| Formula | Space group | Case | Functional | Remark | Result |
|---|---|---|---|---|---|
| α-quartz SiO2 | P3221 | Os on Si's site, charge -1, spin 3/2, about C2 symmetry, nucleus: O with 1 Si at 1.60 Å and 1 Os at 1.94 Å, 1.94 Å from the atom with the most spin, mean of 2 alike | HSE | - | isotropic hyperfine interaction with the oxygen-17 nucleus -0.21 MHz; electron–nuclear dipolar coupling constant T for ¹⁷O (A∥ = A_iso + 2T) 4.48 MHz; integrated spin magnetization in the atom's Voronoi volume 0.167 electrons; local s-channel spin population (PAW-sphere projection) 0.001 electrons; net p-electron spin within the atom's projector augmented-wave sphere 0.101 electrons |
| amorphous In-Zn oxide (In:Zn = 1:5) | - | Zn atom (bonded to 4 O; 2.88 Å from the defect) at an O vacancy (charge +2; the missing O was bonded to 4 Zn; nearest metals Zn at 1.9 Å, Zn at 2.0 Å, Zn at 2.1 Å, Zn at 2.9 Å and Zn at 3.3 Å) | r²SCAN | not checked against measurements; a learned potential made the glass; without the cell's charged background, about 0.2 eV higher per unit of positive charge; with the core hole its sign may differ | initial-state Zn 1s binding energy relative to the average for zinc in the defect-free film -0.03 eV; initial-state Zn 1s core-level binding energy shift relative to the same atom in the defect-free structure 0.05 eV |
| uncovered (111) face of CoSi2 with a terminal silicon–cobalt–silicon trilayer | - | surface Co atom (bonded to 7 Si, and to In of the adsorbate; 0.6 Å below the adsorbate-free surface's top heavy atom; one of 3 alike) beside reacted InMe3 (split into CH3In (on Co and Si), CH3 (on Co and Si) and CH3 (on Si)), coverage = 0.91/nm2 | r2SCAN ΔSCF on r2SCAN+rVV10 geometries | its lab check passed, but had no case like this; other products may be lower | Co 2p3/2 chemical shift referenced to the substrate's own Co 2p3/2 line -0.21 eV; initial-state part of BE(Co 2p3/2) − BE(substrate Co 2p3/2) -0.08 eV; final-state contribution to the Co 2p3/2 core-level shift relative to the substrate peak -0.13 eV |
| Si-O bond breaking by aqueous HF/H3PO4 etchant in the Si(CH3)2(OH)-OSi(OH)3 cluster model of low-k carbon-doped oxide | - | associative mechanism, 3 additional explicit waters, preformed etchant complex at 1 mol/L | ωB97M-V/SMD//B3LYP-D4 | this method missed its lab check | electronic energy change on forming the reactant complex from the isolated reactants -60.1 kJ mol⁻¹; ΔE_elec of TS1 (Si–F formation, 3 H transfers) vs. separated reactants 8.6 kJ mol⁻¹; electronic energy ΔE of the first intermediate (an adduct) with the separated reactants as zero -26.4 kJ mol⁻¹; electronic energy of TS2 (H transfer) relative to the separated reactants -0.3 kJ mol⁻¹; electronic energy of the second reaction intermediate (adduct) measured from the reactants at infinite separation -7.3 kJ mol⁻¹; electronic energy change from the separated reactants to the third transition state, in which the Si–O bond is cleaved and H is transferred -0.9 kJ mol⁻¹ |
| rhodium aluminide | Pm-3m | yttrium diffusion via vacancies, replacing aluminum, with an aluminum-site vacancy as its partner | PBEsol on r2SCAN geometries | the same calculation in r2SCAN missed its lab check; an upper bound | Ea for diffusion at constant cv 1.89 eV |
| the reaction CH3NC(CH2)NCH3* → CH3NC(CH2)NCH2* + H* on Al/Cu-terminated θ-CuAl2(101) | - | - | harmonic transition-state theory on optB88-vdW//rev-vdW-DF2 | the same calculation in rev-vdW-DF2 missed its lab check on barriers | log₁₀ of the forward rate constant kf (s⁻¹) at 200 °C 2.1; log₁₀ of the forward rate constant kf (s⁻¹) at 300 °C 4.1; log₁₀ of the forward rate constant kf (s⁻¹) at 400 °C 5.4; 300 °C reverse rate constant per site at unit coverages, log10(k/s⁻¹) 5.0 |
| SiH4 adsorbed on Co/Si-terminated CoSi(100) precovered with 4.3 PF3 per nm² | - | 1.17 nm² cell | rev-vdW-DF2 | this method missed its lab check on clean surfaces; it may split as it lands | adsorption energy difference from the bare surface (positive if weaker) 0.05 eV |
| non-crystalline InGaZnO4 bearing 6.9 surface OH groups per nm² | - | reaction OH* + AcOH → OAc* + H2O (surface group's replacement), cell area 1.16 nm² | RPBE//r2SCAN+rVV10 | not checked against measurements; one patch of a glass that a learned potential made | activation energy Ea measured from the adsorbed state 0.06 eV; relative energy of the TS (separated reactants = 0) -0.03 eV; reverse activation energy relative to the adsorbed products 0.00 eV; overall barrier height including desorption, max(Ej − Ei) over all states i and later states j 0.06 eV |
| beta-silicon nitride | P6_3/m | Tc_Si center, total magnetic moment 1 μB for q = -2 and 0 μB for q = -3, metastable configuration at q = -2 | HSE | one charge is never the lowest (negative U); such values missed their lab check | emission linewidth at 0 K for electron capture by the -2 charge state 0.51 eV; emission FWHM at 0 K for hole capture in charge state -3 0.51 eV |
| silicon vacancy near the interface of HfO2/SiO2 on Si0.75Ge0.25(001) coherently strained to Si | - | 1.6 Å into Si0.75Ge0.25 from interface 4, lower (001) face of Si0.75Ge0.25 against SiO2, site bonded to 4 Si | TASK | one site in one model; includes a wider rearrangement of the stack; not converged with the cell's size; the same calculation in HSE06 missed its lab check | Fermi level position above the Si0.75Ge0.25 VBM where the stable charge state changes between 0 and -1 0.35 eV |
| wurtzite GaN | P63mc | Mn on Ga's site next to a vacancy of Ga, charge +2, spin 5/2, about Cs symmetry, nucleus: Ga with 4 N at 1.93 to 1.94 Å, 4.53 Å from the atom with the most spin, mean of 2 alike | DD-PBE0 on HSE06 geometries | a state with opposed spins is lower; the ground state is unsure | ⁶⁹Ga quadrupolar coupling constant CQ 9.90 MHz; integrated spin magnetization in the atom's Voronoi volume -0.003 electrons |
| cubic gallium arsenide | - | (Be_Ga–O_As) defect complex, lowest formation energy configuration for each q | r²SCAN | - | Ω_rel at q = 0 -25.0 Å3; slope of the defect formation energy versus biaxial strain in the (001) plane (tensile positive) for charge state 0 129 meV/%; lowest slope of formation energy vs. tensile strain among defect orientations, uniaxial stress along [110], charge 0 21 meV/%; strain sensitivity of the defect formation energy under [110] uniaxial tensile stress, signed maximum over orientations (q = 0) 106 meV/% |
| the reaction H2O* + Cl* → HCl* + OH* on Rh(211) precovered with 5.6 Cl per nm² | - | 1.07 nm² cell | r2SCAN+rVV10//rev-vdW-DF2 | not checked against measurements; the slab's lower magnetic state isn't used | ΔE of reaction with adsorbates at infinite separation 1.10 eV |
| Mn in place of Ti paired with a vacancy of O at the head-to-tail 90° domain wall on (101) in tetragonal PbTiO3 | - | q = 0, defect at fractional (0.5, 0.5, 0.5) and (0.5, 0.5, 1) of the paraelectric parent cell, one defect per 89 Å² of domain wall | PBEsol on r2SCAN+rVV10 geometries | not checked against measurements; a lower bound | Ea for domain-wall motion past the defect (overall, easy direction) 0.126 eV; Ea for domain-wall motion past the defect (overall, hard direction) 0.773 eV; Eb of the pristine domain wall (same wall area) 0.047 eV |
| polar Pca2_1 Hf0.5Zr0.5O2(001) slab between the (110) faces of two molybdenum electrodes shorted together | - | 8 cation planes, ordered alloy, bcc Mo strained to the film, abrupt single-domain model, polarization relative to cubic fluorite, pointing from bottom to top, one extra H atom between cation planes 4 and 5 from the bottom, one per 79 Å², neutral cell | RPBE on r2SCAN+rVV10 geometries | not checked against measurements; includes a change in the film far from the defect | uncorrected E_form of the added H (reference H2, 0 K) 1.46 eV |
| wurtzite aluminum nitride | - | Os_Al center, charge 0, spin 1/2, about Cs symmetry, nucleus: Os with 4 N at 2.00 to 2.14 Å, part of the defect and with the most spin | PBEsol on HSE06 geometries | - | integrated spin magnetization in the atom's Voronoi volume 0.573 electrons |
| CoCp2 adsorbed on a free monolayer of WS2 | - | adsorbed without dissociation, 0.72/nm² | r2SCAN+rVV10 | the gap nearly closes, so it's sensitive to the cell and method | total Bader charge summed over the adsorbate atoms, net of nuclear charge 0.16 e; adsorbate-induced shift of the vacuum level -0.68 eV; absolute Hirshfeld spin moment of the adsorbate 0.81 μB |
| bare α-Al2O3(0001) | - | ordered monolayer of the thiol C7H8S (R-SH → RS* + H*, R = benzyl, H* on a surface anion) | BEEF-vdW on rev-vdW-DF2 geometries | this kind of calculation missed its lab check | surface density that minimises the energy per adsorbed molecule (2.56, 3.41 and 5.11 compared) 2.56 molecules/nm² |
| elementary step SiH3Cl* → SiH2Cl* + H* on the Si termination of TaSi2(10-12) at 7.9 nm⁻² Br precoverage | - | supercell area of 1.53 nm² | rev-vdW-DF2 | this method missed its lab check on clean surfaces' barriers; the surface itself rearranges; an adsorbed state may be short-lived; the layer has a lower arrangement that the search missed; may include a further rebuilding of the surface | reaction barrier measured from the adsorbed reactant 1.08 eV |
| amorphous Ga-Zn oxide (Ga:Zn = 1:1) | - | O atom (bonded to 2 Ga and 1 Zn; 2.91 Å from the defect) at an O vacancy holding one H (charge +1; as H on metal; the missing O was bonded to 1 Ga and 3 Zn; nearest metals Zn at 2.0 Å, Zn at 2.0 Å, Ga at 2.1 Å, Zn at 2.1 Å and Ga at 3.2 Å) | r²SCAN | not checked against measurements; a learned potential made the glass; without the cell's charged background, about 0.2 eV higher per unit of positive charge; with the core hole its sign may differ | initial-state O 1s binding energy relative to the average for oxygen in the defect-free film -0.40 eV; initial-state O 1s core-level binding energy shift relative to the same atom in the defect-free structure 0.44 eV |
| tungsten | Pm-3n | Ge_W center, energetically preferred site among the inequivalent ones | RPBE on r2SCAN geometries | not checked against measurements | heat of solution of Ge from bulk germanium 0.94 eV |
| hexagonal lanthana | - | (Be_La–V_La) defect complex, at the lowest point of the migration energy curve | GGA-PBEsol | the pair may not be bound; a rival form or path lies close; not checked against measurements | min eig(Pij), elastic dipole tensor, q = -4, EF − E_VBM = 0 (positive for expansion) -7.1 eV; middle eigenvalue of the elastic dipole tensor, charge state -4, EF at the valence band maximum (positive for lattice expansion) 3.6 eV; largest principal value of the elastic dipole tensor in charge state -4 with the Fermi level at the VBM (positive for lattice expansion) 3.9 eV |
| (110) surface of aluminum, initially bare, with 4.4 fluorine atoms added per square nanometer | - | recoil ejection of F from the surface, topmost F, bonded to 1 surface Al atom, initial velocity along the outward normal, 0.90 nm² supercell, T = 0 K | r2SCAN molecular dynamics | not checked against measurements | estimated residual outward kinetic energy of F after escape, for a recoil energy of 8.506 eV 0.24 eV; estimated residual outward kinetic energy of F after escape, for a recoil energy of 10.17 eV 2.24 eV |
| bulk ZnO (P63mc) in which lead occupies 2.78% of the zinc positions (impurity density 1.2×10²¹ cm⁻³) | - | neutral impurities periodically arranged on sites of 3m symmetry, cell dimensions from r2SCAN for the undoped crystal | r²SCAN | not checked against measurements | average distance from Pb to its nearest neighbors 2.308 Å; distance from Pb to its closest neighboring atom 2.274 Å; largest first-shell Pb–neighbor separation 2.411 Å; off-site displacement of the lead atom 0.13 Å; mean bond distance between the atom to be replaced and its first neighbours in the perfect host crystal 1.973 Å |
| interstitial H at the coincidence interface of C54 TiSi2(001) with N-terminated wurtzite AlN(000-1) | - | solute coverage of one atom per 0.79 nm², surface unit cells matched 4:9, relative rotation 0.1°, 2.5% and 1.9% strain on AlN, a < b < c setting | r²SCAN | not checked against measurements; an idealized interface, with no sites tried inside the AlN; on the faces it's nearly two separate defects; the conductor would break within itself first; the fracture surfaces are metastable | EFS^seg, bulk TiSi2 interstitial site to TiSi2 fracture surface (negative if bound) -1.59 eV |
| amorphous multicomponent oxide with In, Ga and Zn cations in a mole ratio of 1:2:1 | - | Zn atom (bonded to 4 O at 1.88 to 2.11 Å), pristine structure from quench run 8 | r²SCAN | such values missed their lab check; a learned potential made the glass; the sign means little, as η is near 1 | ⁶⁷Zn quadrupole coupling C_Q (eQV_zz/h) 23.8 MHz; electric field gradient asymmetry parameter 0.93 |
| reaction IrCp(CO)2* → IrCp(CO)* + CO* on Ir(100) | - | - | RPBE//rev-vdW-DF2 | it probably has a faster way to split; no saddle, as the path falls straight to the products | energy of the highest point on the proposed path relative to the gas-phase reactant -2.38 eV |
| amorphous indium gallium oxide with an atomic In:Ga ratio of 1:5 | - | O atom (bonded to 1 In and 3 Ga; 3.46 Å from the defect) at an O vacancy (charge 0; the missing O was bonded to 2 In and 2 Ga; nearest metals Ga at 1.0 Å, Ga at 2.2 Å, In at 2.2 Å, In at 2.8 Å and Ga at 3.2 Å) | r²SCAN | not checked against measurements; a learned potential made the glass; with the core hole its sign may differ | initial-state O 1s binding energy relative to the average for oxygen in the defect-free film 0.79 eV; initial-state O 1s core-level binding energy shift relative to the same atom in the defect-free structure -0.02 eV |
| cadmium selenide | P6_3mc | Na_i at the I2 fault lying in the (0001) plane, charge q = +1, vs. its ground-state bulk site on the polar fault's lower-energy side | PBEsol on rescaled r2SCAN geometries (VASP) | not checked against measurements; uncertain by about 0.01 eV from the potential step across the fault | relative energy of the site coordinated by 4 Cd and 6 Se atoms, 2.2 Å from the fault centre towards the anion-terminated face 0.264 eV; relative energy of the site coordinated by 6 Se and 3 Cd atoms, 5.5 Å from the fault centre towards the anion-terminated face 0.005 eV |
| ordered Hf0.5Zr0.5O2 | Pc | (Mg_Hf–N_O) defect complex, polar orthorhombic phase, Hf and Zr in alternate (001) planes, charge -1, at a 3-fold site of O, C1 symmetry, local vibrational mode: the only one, mainly a stretch of O-N | PBEsol at r2SCAN's lattice | its lab check passed, but had no case like this; may lie within the host's longitudinal optical band | harmonic frequency ω 836 cm^-1 |
| SiHMe3 adsorbed on Si(111), with one CH3 on each top Si atom | - | adsorbed without dissociation, 0.87/nm² | HSE06-D3//r2SCAN+rVV10 | not checked against measurements | E_ads (negative for stable adsorption) -0.31 eV |
| gas-phase reaction IrCl3 → IrCl2 + Cl | - | - | a collision-limit estimate on PBE0-D3(BJ) with Lindemann falloff | not checked against measurements; spin-orbit coupling is treated only roughly | upper-limit log10 k (k in s⁻¹) at 300 °C with 100 Pa of N2 as bath gas -9.9 |